Calculated properties

We ran DFT-LDA on Ag4WO4(1 1 0) (I4/mmm) (slab thickness = 9.9 Å) and found that its surface energy σ is 0.54 J m⁻².
When TaNb (R-3m) is calculated with rSCAN, the near-Fermi-level density of states (DOS, window half-width ≈ 0.4 eV) is 1.266 states/eV per atom.
When YSeH(11-20) (P-6m2) (slab thickness = 9.5 Å) is calculated with PW91, the surface energy σ is 1.03 J m⁻².
We ran DFT (PBEsol) on ordered Ge1.5Sn1.5N4 (R-3m) and found that its E_f is -0.01 eV/atom.
When the neutral point defect v_{Bi} in AgBiS2 (R-3m) (28-atom supercell, referenced to the pure elements) is calculated with PET-OMat-S (machine-learned potential), the energy of formation is 1.66 eV.
We ran DFT (PBEsol) on the neutral point defect v_{Zr} in tetragonal ZrO2 (zirconium-rich, 48 atoms/cell) and found that its energy of formation is 16.61 eV.
We ran r²SCAN+D4 on the point defect Cl_{S} (site 3 of 5) in ordered CdS0.625Se0.375 (P3m1) (1 out of 15) (remark: doubtful: it includes the strain energy of another functional's geometry) and found that its substitution energy E_sub is 0.65 eV.
We ran PBE+rVV10L on CoSbO4(1 1 0) (Imma) (slab thickness = 4.2 Å) and found that its theoretical energy gap is 0.53 eV.
We ran rev-vdW-DF2 on Tl2AlInSe4 (I-42m) and found that its bulk modulus B_0 is 30 GPa.
When a neutral C-on-N antisite in Zr2CN (P4/mmm) (32-atom cell) is calculated with DFT (PBEsol), the near-Fermi-level density of states (DOS, window half-width ≈ 0.4 eV) is 0.220 states/eV per atom.
When the (110) surface of MoCrAl (I4mm) (4.4 Å film) is calculated with SevenNet-l3i5 (machine-learned potential), the surface energy σ is 1.94 J m⁻².
When a nanosheet of SnBiSbTe4 (R3m) (2 monolayers) is calculated with rev-vdW-DF2 (remark: doubtful), the IP is 5.03 eV.
When the neutral point defect Cu_{i} in 1T-TiS2 (P-3m1) (27-site supercell) is calculated with PBE+D3(BJ) (remark: doubtful), the near-Fermi-level density of states (DOS, window half-width ≈ 0.4 eV) is 0.274 states/eV per atom.
When the point defect Ru_{Pt} in hcp Pt (P63/mmc) (1 out of 36) is calculated with DFT (PBEsol), the unit-cell parameter a is 2.727 Å, the unit-cell edge length c is 4.680 Å, the average of the 12 shortest interatomic distances from the doping site is 2.746 Å and the volume change per atom is -0.362 %.
When Hf2TiN3(0 0 1) (Immm) (slab thickness = 14.0 Å) is calculated with MACE-MPA-0 (machine-learned potential), the surface energy σ is 2.46 J m⁻².
When ReNCl4 (I4) is calculated with HSE06 hybrid DFT, the theoretical gap between the highest occupied and lowest unoccupied levels is 1.803 eV.